Calculated properties

Formula & Theory & Result \\
\hline
a Σ9(221) grain boundary in Ir with Si in hole 1 & r2SCAN (our DFT code, relaxing) & grain boundary segregation energy per defect -0.896 eV; volume expansion per unit boundary area 0.700 Å; specific grain boundary resistance 0.7019 fΩ m² \\
Σ13(510) grain boundary in iridium with one chlorine atom occupying interstice 1 and another replacing the host atom at the expanded site & PET-MAD (a learned potential) & grain boundary segregation energy per defect -1.68 eV; volume expansion per unit boundary area 1.39 Å \\
Σ3 twist (110) grain boundary in Mo with O in hole 1 and O in hole 2 and O for its roomy atom & r2SCAN (our DFT code, relaxing) & grain boundary segregation energy per defect -2.05 eV; volume expansion per unit boundary area 1.14 Å; specific grain boundary resistance 2.446 fΩ m² \\
ruthenium (202̄1) grain boundary co-doped with oxygen (interstitial site 1 and the loose substitutional site) and carbon (interstitial site 3) & PET-MAD (a learned potential) & grain boundary segregation energy per defect -1.17 eV; volume expansion per unit boundary area 1.12 Å \\
Mo Σ13(510) GB + S_i (site 1) + O_Mo (tight site) & r²SCAN & grain boundary segregation energy per defect -2.23 eV; volume expansion per unit boundary area 1.05 Å; specific grain boundary resistance 1.516 fΩ m² \\
Σ = 11 (113) grain boundary in copper modeled in a 4-fold cell with an interstitial carbon impurity at site 1 & PET-MAD (a learned potential) & grain boundary segregation energy per defect -0.714 eV; grain boundary formation energy 0.0733 J/m2; volume expansion per unit boundary area 0.200 Å \\
a Σ27(115) grain boundary in Rh with P in hole 1 & LDA (Quantum ESPRESSO, on a learned potential's structure) & grain boundary segregation energy per defect -1.80 eV; grain boundary formation energy 0.0733 J/m2 \\
a (20-23) grain boundary in Ru with C in hole 3 & PET-MAD (a learned potential) & grain boundary segregation energy per defect -0.362 eV; volume expansion per unit boundary area 0.437 Å \\
Σ9(114) grain boundary in Mo with O at interstitial site 1 and C at interstitial site 3 & r²SCAN & grain boundary segregation energy per defect -1.96 eV; grain boundary formation energy -0.869 J/m2; volume expansion per unit boundary area 0.730 Å; specific grain boundary resistance 1.163 fΩ m² \\
Σ = 3 (111) boundary in copper with one O_Cu (large-volume site) and one vacancy V_Cu (small-volume site) per 6× cell & PET-MAD (a learned potential) & grain boundary segregation energy per defect -0.0344 eV; grain boundary formation energy 0.57 J/m2; volume expansion per unit boundary area 0.605 Å \\
Σ17(410) boundary in copper missing its tightly packed atom & PET-MAD (a learned potential) & grain boundary segregation energy per defect -0.853 eV; grain boundary formation energy 1.16 J/m2; volume expansion per unit boundary area 0.372 Å \\
Σ9(221) coincidence-site-lattice boundary in cobalt hosting boron in interstitial cavity no. 1 & r²SCAN & grain boundary segregation energy per defect -1.73 eV; volume expansion per unit boundary area 0.397 Å \\
a Σ3 twist (110) grain boundary in Mo with C in hole 1 and S in hole 2 & PET-MAD (a learned potential) & grain boundary segregation energy per defect -0.735 eV; volume expansion per unit boundary area 0.795 Å \\
Rh Σ5(310) grain boundary with B at interstitial site 1 & r2SCAN (our DFT code, on a learned potential's structure, coarse mesh) & grain boundary segregation energy per defect -1.09 eV; grain boundary formation energy 0.709 J/m2 \\
a Σ5(310) grain boundary in Cu with S in hole 1 & r2SCAN (VASP, on a learned potential's structure, mesh ang: 32) & grain boundary segregation energy per defect -0.721 eV \\
a (11-21) grain boundary in Ru with O in hole 1, in a 2-fold cell & PET-MAD (a learned potential) & grain boundary segregation energy per defect -0.358 eV; volume expansion per unit boundary area 0.207 Å \\
a Σ13(510) grain boundary in W with B in hole 1 and B in hole 3 & PET-MAD (a learned potential) & grain boundary segregation energy per defect -2.89 eV; grain boundary formation energy -1.39 J/m2; volume expansion per unit boundary area 0.714 Å \\
Ru (202̄3) GB with C_i (site 2) + S_Ru (tight site) & PET-MAD (a learned potential) & grain boundary segregation energy per defect -0.658 eV; volume expansion per unit boundary area 0.656 Å \\
2-fold supercell of the Σ3(112) tungsten grain boundary with nitrogen in interstice 1 and chlorine replacing the host atom at the spacious site & PET-MAD (a learned potential) & grain boundary segregation energy per defect -1.77 eV; volume expansion per unit boundary area 1.01 Å \\
Σ27(115) grain boundary in Cu with C in hole 1 and O for its roomy atom and its tight atom taken out & r2SCAN (our DFT code, relaxing) & grain boundary segregation energy per defect -1.10 eV; grain boundary formation energy -1.25 J/m2; volume expansion per unit boundary area 1.33 Å; specific grain boundary resistance 1.555 fΩ m² \\
Mo Σ5(100) twist GB, configuration 2, with a tight-site vacancy & r²SCAN & grain boundary segregation energy per defect -2.06 eV; grain boundary formation energy 2.89 J/m2; volume expansion per unit boundary area 0.336 Å; specific grain boundary resistance 1.078 fΩ m² \\
2-fold supercell of the (112̄1) grain boundary in ruthenium with sulfur replacing the host atom at the more open site & PET-MAD (a learned potential) & grain boundary segregation energy per defect -1.07 eV; grain boundary formation energy 0.276 J/m2; volume expansion per unit boundary area 0.331 Å \\
Σ27(552) grain boundary in Mo, second form, with its roomy atom taken out and S for its tight atom & PET-MAD (a learned potential) & grain boundary segregation energy per defect -1.34 eV; volume expansion per unit boundary area 0.930 Å \\
P-doped Σ7(111) Cu twist boundary (tight substitutional site) & PET-MAD (a learned potential, grain ang: 19, relaxed ang: 12) & grain boundary segregation energy per defect -0.118 eV; grain boundary formation energy 0.325 J/m2; volume expansion per unit boundary area 0.428 Å \\
Rh Σ5(210) grain boundary with F at interstitial site 1 & PET-MAD (a learned potential) & grain boundary segregation energy per defect -1.37 eV; volume expansion per unit boundary area 0.775 Å \\
Rh Σ3(111) grain boundary with Cl substituted at both the loose and tight sites (3× supercell) & PET-MAD (a learned potential) & grain boundary segregation energy per defect -0.832 eV; grain boundary formation energy -1.39 J/m2; volume expansion per unit boundary area 2.77 Å \\
Co Σ11(113) GB with P substituted at its most open site & PET-OMATPES (a learned potential) & grain boundary segregation energy per defect -0.447 eV; grain boundary formation energy -0.119 J/m2; volume expansion per unit boundary area 0.969 Å \\
(101̄3) grain boundary in Ru with a vacancy at the tight site & r²SCAN & grain boundary segregation energy per defect -0.881 eV; grain boundary formation energy 2.18 J/m2; volume expansion per unit boundary area 0.533 Å; specific grain boundary resistance 0.5673 fΩ m² \\
Mo Σ5(310) grain boundary with C at interstitial site 3 & PET-MAD (a learned potential) & grain boundary segregation energy per defect -2.15 eV; grain boundary formation energy -0.555 J/m2; volume expansion per unit boundary area 0.377 Å \\
Σ9(114) coincidence-site-lattice boundary in tungsten hosting sulfur in interstitial cavity no. 1 & PET-MAD (a learned potential) & grain boundary segregation energy per defect -3.02 eV; volume expansion per unit boundary area 0.778 Å \\
Σ = 11 (113) CSL boundary in iridium with H inserted in void 1 and Cl in place of the tightly packed Ir atom & r²SCAN & grain boundary segregation energy per defect -1.39 eV; grain boundary formation energy -3.02 J/m2; volume expansion per unit boundary area 1.73 Å; specific grain boundary resistance 0.6914 fΩ m² \\
Σ5(210) Ir GB interstitially co-doped with Cl at position 1 and S at position 2 & PET-MAD (a learned potential) & grain boundary segregation energy per defect -2.52 eV; volume expansion per unit boundary area 4.69 Å \\